α-cristobalite SiO2(101) surface with 4.9 single silanol groups per nm², O atom (in C4H10AlO4; bonded to H and O; accepting an H bond from O, donating an H bond to O) of the adsorbed product of the step O-AlMe(OiPr)* + O3 → O-Al(OiPr)(CH2-OOOH)* (earlier: AlMe2(OiPr) monomer binds at O-H and loses Me as CH4), coverage 0.61 per nm²; r²SCAN ΔSCF on r²SCAN+rVV10 geometries (remark: its lab check passed, but had no case like this; the product may have lower forms; less sure, as electrons probably drifted into a level that the hole pulls down); O 1s XPS peak position on a binding-energy scale zeroed at the adsorbate-free surface's vacuum level and calibrated with one measured line: 539.33 eV; XPS chemical shift of O 1s from the substrate component: 1.36 eV; O 1s final-state shift vs. the substrate line: -0.77 eV